formula	system	method	remark	activation barrier (from the adsorbed state) [eV]	transition-state energy (relative to the separated reactants) [eV]	reverse barrier (from the adsorbed products) [eV]	overall barrier (largest rise from any state to a later one, desorption included) [eV]
amorphous SiO2 with 4.1 F per nm²	ligand transfer F* + HCOOH → HCOO* + HF, which hands HCOO to a top Si atom (originally bonded to 3 O and 1 F), 1.45 nm² cell	ωB97M-V//r²SCAN+rVV10	r2SCAN+rVV10 missed its lab check on barriers; one patch of a glass that a learned potential made; the surface is metastable, as it has a lower form	1.14	0.54	0.53	1.14